Calculated properties

hexagonal CuCo (P63/mmc), (10-10) slab, 4.3 Å thick layer; PBEsol; mean distance to the nearest neighbour 2.374 Å; distance between the film's outermost nuclei 2.742 Å; shortest distance between two atoms 2.291 Å
monoclinic CoFeO4 (P2/m); PBE+D3(BJ); lattice constant a 4.795 Å; lattice constant b 2.819 Å; lattice constant c 4.872 Å; density 4.777 g/cm³; mean distance to the nearest neighbour 1.882 Å; β of the conventional cell 109.3 °
orthorhombic SnGe (Fmmm), (100) slab, 11.0 Å thick layer; MS2 (remark: doubtful: it includes the strain energy of another functional's geometry); surface energy 0.60 J/m2
hexagonal Sn2KAsBr2 (P-6m2); PBEsol (remark: without LO-TO splitting); highest zone-center phonon 161 cm-1